HfSn₂S₅Se in Cm; rev-vdW-DF2; ΔH_f: -0.82 eV/atom
Mg₃Cu₃P₄ in P-43m, in the unit cell of Mg₃Cu₃As₄; DFT-PBEsol; density of states within about 0.2 eV of the Fermi energy: 0.536 states/eV per atom
TaCoNi₂ in I4/mmm; SevenNet-l3i5 (machine-learned potential); lowest optical-branch frequency at the BZ center (negative for an imaginary mode): 125.6 cm-1
La₂Y₄Li₅Cd in I4/mmm; DFT-r2SCAN; density of states within about 0.4 eV of the Fermi energy: 1.087 states/eV per atom
MgPbP2 in I-42d, +0.8% uniaxial strain along [001]; DFT-HSE06; computed direct gap E_g,dir: 1.155 eV; hole effective mass (harmonic mean over directions): 0.227 mₑ; median of the energy distribution of optical transitions: 4.122 eV; strain energy: 0.239 meV/atom; axial stress under uniaxial loading (tensile positive): 0.380 GPa
FeCo2Pt4Ni in P2/m, +0.5% biaxial strain in the (100) plane; DFT-PBEsol; a: 4.508 Å; cell length b: 2.684 Å; cell length c: 8.846 Å; volumetric mass density: 16.06 g/cm3; average nearest-neighbor distance: 2.621 Å; minimum first-shell coordination distance d_min of Ni: 2.623 Å
Sc4AsTeSe3 in P-1, P-1 order with 44% unlike pairs; DFT-r2SCAN; ΔH_f: -1.71 eV/atom
LiAs₃O₈ in C2/m, (001) plane strained biaxially by +3%, remaining dimensions unchanged; DFT-PBEsol; CBM effective mass: 0.51 mₑ
Al₄Se₄BrClI₂ in P1; DFT (LDA) (remark: doubtful); hole effective mass (harmonic mean over directions): 0.699 mₑ
V₃B₄ in Immm, under uniaxial strain of +3% in the [001] direction, other dimensions fixed; DFT-r2SCAN; average nearest-neighbor distance: 1.976 Å; minimum first-shell coordination distance d_min of B: 1.768 Å; longest B bond length in the first coordination shell: 1.770 Å
Ti3MoAl2 in P-3m1, +1.5% uniaxial strain along [0001]; HSEsol; computed bandgap energy: 0.00 eV
Na₂AgF₃ in P-3m1; PET-MAD-S 1.6+D3(BJ) (machine-learned potential); lowest optical-branch frequency at the BZ center (negative for an imaginary mode): 72.12 cm-1
Mg₂SnSiN₄ in I-4; MACE-MPA-0+D3(BJ) (machine-learned potential); elastic constant C44: 118.1 GPa; Poisson's ratio from the Hill-averaged bulk and shear moduli: 0.285; longitudinal wave velocity of the polycrystalline aggregate: 7.593 km s⁻¹; transverse elastic wave velocity in the polycrystal: 4.163 km s⁻¹; Debye temperature from elastic constants: 598.6 K
Ba2Pd2Ag in C2/c; DFT-PBEsol; Ba-site bond length averaged over the 15 nearest neighbours: 3.534 Å
Li₂SnGeS₄ in Cm, -1.5% equibiaxial strain in (100); DFT-HSE06; CBM effective mass: 0.45 mₑ
CsCdCoH₆ in P312, under 6 GPa pressure; AM05 (remark: doubtful); hole effective mass (harmonic mean over directions): 7.372 mₑ